Simulation summary

We ran PBEsol on HSE06 geometries on Mg on Si's site next to O on N's site in beta-Si3N4 (P63/m) (charge +1, spin 1, on the N site with 3 Si at a mean 1.74 Å, about C1 symmetry, nucleus: N with 2 Si at 1.74 Å and 1 Mg at 1.97 Å, with the most spin) and found that its isotropic part of the nitrogen-14 hyperfine tensor is 6.84 MHz, its ¹⁴N dipolar HFCC A$_{dip}$ (A∥ = A$_{iso}$ + 2A_dip) is 12.9 MHz, its ¹⁴N nuclear quadrupole coupling constant is 3.22 MHz and its spin density integrated over the atom's Voronoi cell is 0.542 electrons.